HSEsol predicts that CaIrPb2 [Cmcm] has a D(E) averaged from about 0.2 eV below to about 0.2 eV above EF of 0.382 states/eV per atom.
MN15-L predicts that Hf₂Sn [I4/mmm] (+3% biaxial strain in the (001) plane, other dimensions held) (remark: doubtful: the average over energy may be far from the value at the Fermi level itself, and can even change the other way) has a D(E) averaged from about 0.2 eV below to about 0.2 eV above EF of 0.473 states/eV per atom.
PBEsol gives Ge₃Sn₄C₃ [R3m] (at 5 GPa) a D(E) averaged from about 0.2 eV below to about 0.2 eV above EF of 0.280 states/eV per atom.
WC gives CoPd2 [Immm] a D(E) averaged from about 0.2 eV below to about 0.2 eV above EF of 0.939 states/eV per atom, a mean carrier speed at the Fermi energy of 3.318 10⁵ m/s, a spin polarization near EF of -70.97 % and a highest spin magnetic moment among all atomic sites of 2.049 μB.
MS2 predicts that Sc₂TiO [P6₃/mmc] has a D(E) averaged from about 0.2 eV below to about 0.2 eV above EF of 0.777 states/eV per atom.
WC gives Cu₂GeS₃ [Imm2] (+1.5% biaxial strain in the (100) plane) a D(E) averaged from about 0.2 eV below to about 0.2 eV above EF of 0.073 states/eV per atom.
PBEsol gives ZrTi₃N₄ [Cmmm] a D(E) averaged from about 0.2 eV below to about 0.2 eV above EF of 0.406 states/eV per atom.
PBEsol predicts that Eu₂InBi₅ [I4/mmm] (remark: not the ground state) has a D(E) averaged from about 0.2 eV below to about 0.2 eV above EF of 0.787 states/eV per atom, a spin polarization near EF of 35.68 %, a Hill-averaged shear modulus GH of 15.69 GPa, a Hill-averaged Young's modulus of 42.65 GPa, an elastic stiffness coefficient c11 of 79.56 GPa and an elastic stiffness coefficient c12 of 30.37 GPa.
OFR2 gives Cr₂PdTe₆ [P3̄1m] (at 4 GPa) a D(E) averaged from about 0.2 eV below to about 0.2 eV above EF of 0.395 states/eV per atom, a spin polarization near EF of 33.46 % and a highest spin magnetic moment among all atomic sites of 2.771 μB.
N12 gives CoNi₃ [P6̄m2] (+1% biaxial strain in the (0001) plane) (remark: doubtful: the average over energy may be far from the value at the Fermi level itself, and can even change the other way) a D(E) averaged from about 0.2 eV below to about 0.2 eV above EF of 1.499 states/eV per atom.
r2SCAN+SOC predicts that Re3Se2Te4 [P-6m2] has a D(E) averaged from about 0.2 eV below to about 0.2 eV above EF of 0.562 states/eV per atom, a highest spin magnetic moment among all atomic sites of 0.941 μB and a max. abs. orbital moment on a single atom of 0.086 μB.
rev-vdW-DF2 gives Zr₃S₄Te₂ [P3m1] (at 1.5 GPa) a D(E) averaged from about 0.2 eV below to about 0.2 eV above EF of 0.276 states/eV per atom.